Calculated properties

Within LAK on r2SCAN geometries, an O atom (neighbours Ga at 1.91 Å (which has 4 O), Zn at 1.92 Å (2 O), Zn at 2.12 Å (4 O), In at 2.27 Å (6 O); 3.37 Å from the defect) at an O vacancy holding one H (charge 0; as H on metal; the missing O was bonded to 1 In and 2 Zn; nearest metals Zn at 1.5 Å, Zn at 2.2 Å, In at 2.3 Å, Ga at 3.0 Å and Zn at 3.4 Å) in amorphous InGaZnO4 of low density (5.53 g/cm³) (remark: not checked against measurements; a learned potential made the glass; it may ionize in a larger cell; this form is never the stable one in HSE06) is found to have an isotropic ¹⁷O hyperfine coupling of -55.7 MHz, a principal ¹⁷O hyperfine value (smallest in size) of -48.9 MHz, a principal ¹⁷O hyperfine value (middle in size) of -49.1 MHz and a principal ¹⁷O hyperfine value (largest in size) of -69.1 MHz.

An O atom (neighbours Ga at 1.87 Å (which has 4 O), In at 2.09 Å (4 O), In at 2.15 Å (5 O); 2.56 Å from the defect) at an O vacancy with one H 3.0 Å away (charge 0; as H on metal; the missing O was bonded to 2 In, 1 Ga and 1 Zn; the metals nearest to the vacant site are In at 1.9 Å, In at 2.0 Å, In at 2.6 Å, In at 2.9 Å and In at 3.4 Å) in In-Ga-Zn oxide (amorphous, 2:3:1 metal atomic ratio) was studied in r²SCAN (remark: not checked against measurements; a learned potential made the glass; the structure isn't a minimum in HSE06; this form is never the stable one in HSE06), where its isotropic ¹⁷O hyperfine coupling equals -62.8 MHz, its principal ¹⁷O hyperfine value (smallest in size) equals -48.6 MHz, its principal ¹⁷O hyperfine value (middle in size) equals -48.8 MHz and its principal ¹⁷O hyperfine value (largest in size) equals -91.0 MHz.

An O atom (neighbours Ga at 1.82 Å (which has 3 O), Ga at 1.88 Å (4 O), Ga at 2.00 Å (5 O); 1.69 Å from the defect) at an O vacancy holding one H (charge 0; as H on metal; the missing O was bonded to 3 Ga; nearest metals Ga at 1.9 Å, Ga at 1.9 Å, Ga at 2.5 Å, Ga at 3.3 Å and Ga at 3.5 Å) in amorphous In-Ga mixed oxide with a molar In-to-Ga ratio of 1:5 was studied in HSE06 on r2SCAN geometries (remark: not checked against measurements; a learned potential made the glass; this form is never the stable one in HSE06), where its isotropic ¹⁷O hyperfine coupling equals -71.0 MHz, its principal ¹⁷O hyperfine value (smallest in size) equals -55.0 MHz, its principal ¹⁷O hyperfine value (middle in size) equals -56.0 MHz and its principal ¹⁷O hyperfine value (largest in size) equals -103 MHz.